{"formula": "zinc-blende indium arsenide", "xc": "r2SCAN+rVV10", "B0 [GPa]": 60, "measured": "bulk modulus = 60 GPa (zincblende)"}